Simulation summary

Formula  Space group  Theory  Reflectance trough wavelength [nm]  dip reflectivity R_dip [%]
Rh4Sc4Y5  #87  r²SCAN  570  45